Calculations on AlB2N3 (space group No. 44) (biaxial ε_∥ = +2%, (010) plane) with optB88-vdW yield a ΔE vs. the undeformed cell of 12.05 meV/atom and a mean in-plane stress σ_∥ (positive = tensile) of 12.43 GPa.

Calculations on B5N2P2As (space group No. 119) (-3% strain along the [001] axis, no transverse cell relaxation) with MACE-MPA-0 (machine-learned potential) yield a ΔE vs. the undeformed cell of 8.294 meV/atom and an axial stress under uniaxial loading (tensile positive) of -9.409 GPa.

Calculations on wurtzite AlP (biaxial ε_∥ = +1.6%, (0001) plane) with PET-OMat-S (machine-learned potential) yield a ΔE vs. the undeformed cell of 6.185 meV/atom and a mean in-plane stress σ_∥ (positive = tensile) of 2.879 GPa.

Calculations on InAl3N4 (space group R3m) (+2.4% biaxial strain in the (0001) plane) with r2SCAN yield a ΔE vs. the undeformed cell of 16.47 meV/atom and a mean in-plane stress σ_∥ (positive = tensile) of 9.277 GPa.

Calculations on rhombohedral graphite (C) (space group R-3m) (-1.6% biaxial strain in the (0001) plane) with r2SCAN+rVV10 yield a ΔE vs. the undeformed cell of 19.04 meV/atom and a mean in-plane stress σ_∥ (positive = tensile) of -22.34 GPa.

With PBEsol, we obtain for zinc-blende BeSe (space group F-43m) (+1.5% biaxial strain in the (001) plane) a ΔE vs. the undeformed cell of 3.119 meV/atom and a mean in-plane stress σ_∥ (positive = tensile) of 1.991 GPa.

With SevenNet-0 (machine-learned potential), we obtain for Zr2TiCu (space group No. 123) (biaxial ε_∥ = +2%, (100) plane) a ΔE vs. the undeformed cell of 3.286 meV/atom and a mean in-plane stress σ_∥ (positive = tensile) of 1.511 GPa.

With SevenNet-0+D3(BJ) (machine-learned potential), we obtain for zircon-type LuVO4 (space group No. 141) (biaxial ε_∥ = +0.8%, (001) plane) a ΔE vs. the undeformed cell of 1.265 meV/atom and a mean in-plane stress σ_∥ (positive = tensile) of 1.942 GPa.

Calculations on RbScTe2 (space group P63/mmc) (+0.8% biaxial strain in the (0001) plane) with MS2 yield a ΔE vs. the undeformed cell of 0.661 meV/atom and a mean in-plane stress σ_∥ (positive = tensile) of 0.488 GPa.

With r2SCAN, we obtain for FrKF2 (space group R-3m) (-3.6% biaxial strain in the (0001) plane) a ΔE vs. the undeformed cell of 9.307 meV/atom and a mean in-plane stress σ_∥ (positive = tensile) of -1.823 GPa.

With r2SCAN, we obtain for ordered CuIn0.5Al0.5S2 (space group No. 121) (uniaxial [001] strain of -3%) a ΔE vs. the undeformed cell of 3.050 meV/atom and an axial stress under uniaxial loading (tensile positive) of -1.608 GPa.

Calculations on spinel Ge2SiN4 (biaxial ε_∥ = +3%, (111) plane) with PET-OMat-S (machine-learned potential) yield a ΔE vs. the undeformed cell of 30.37 meV/atom and a mean in-plane stress σ_∥ (positive = tensile) of 15.94 GPa.